Simulation summary

Calculations on LaBiTe in Pnma, no. 62 with r2SCAN+rVV10 yield a m*h,b of 0.31 m₀, an a-axis hole mass mh,a of 0.36 m₀ and a hole effective mass along the c axis of 0.75 m₀.
With r2SCAN+U+rVV10 shifted to the HSE06 gap, we obtain for MoH2Br6 in P-1, no. 2 a n(0) of 2.16, a high-frequency dielectric constant of 4.68, a refractive index at a wavelength of 589 nm of 2.09, an optical anisotropy Δn in the long-wavelength limit of 0.345, a birefringence at 589 nm of 0.090 and a photon energy at which the direct absorption coefficient reaches 1 μm⁻¹ of 1.18 eV.